Cs2AgAuI3Cl3 (space group Amm2), Amm2-type order, 33% pairs of dissimilar atoms / r2SCAN0 (remark: doubtful: it includes the strain energy of another functional's geometry) / energy per atom referenced to the Fmm2 atomic arrangement 40.00 meV/atom
Ga2Al2Sb3As (space group C2) / LDA (remark: doubtful: it includes the strain energy of another functional's geometry) / energy per atom referenced to the Fmm2 atomic arrangement -0.726 meV/atom
In2Al2As3P (space group P1) / PBEsol+D3(BJ) (remark: doubtful: it includes the strain energy of another functional's geometry) / energy per atom referenced to the Fmm2 atomic arrangement 0.885 meV/atom
Li3PS2Se2 (space group P2_1) / LDA / energy per atom referenced to the Fmm2 atomic arrangement 12.34 meV/atom
Na3PS2Se2 (space group Cc), P1 ordering / HSEsol (remark: doubtful: it includes the strain energy of another functional's geometry) / energy per atom referenced to the Fmm2 atomic arrangement 2.394 meV/atom
Nb4C3N (space group P-6m2) / PET-OMat-S (machine-learned potential) / energy per atom referenced to the Fmm2 atomic arrangement -0.606 meV/atom
Ga2Al2SbPAs2 (space group C2) / PET-OMat-S (machine-learned potential) / energy per atom referenced to the Fmm2 atomic arrangement 8.510 meV/atom
CsRbPt3S4 (space group Cmmm) / LAK (remark: doubtful: it includes the strain energy of another functional's geometry) / energy per atom referenced to the Fmm2 atomic arrangement -0.104 meV/atom
Cs2AgInBr3Cl3 (space group Cmmm) / HSE06 (remark: doubtful: it includes the strain energy of another functional's geometry) / energy per atom referenced to the Fmm2 atomic arrangement 39.75 meV/atom
Na4Mg2SeS3 (space group P1) / LAK (remark: doubtful: it includes the strain energy of another functional's geometry) / energy per atom referenced to the Fmm2 atomic arrangement 0.250 meV/atom
Ga2Al2PN3 (space group Pmm2) / LDA (remark: doubtful: it includes the strain energy of another functional's geometry) / energy per atom referenced to the Fmm2 atomic arrangement -10.22 meV/atom
TaTi3Zn2Si2 (space group C2/m) / PET-MAD-S 1.6 (machine-learned potential) / energy per atom referenced to the Fmm2 atomic arrangement -14.92 meV/atom